Computed values

compound & space group & functional & N(E) within ~0.2 eV of EF [states/eV per atom] \\
\hline
TaMoS2Se2 & P-6m2 & r²SCAN+D3(BJ) & 0.415 \\